Computed values

SnS [P4/m, No. 83], Sb_{S} defect (site 1 of 2), 1 out of 16 / rVV10 / energy of substitution: 1.78 eV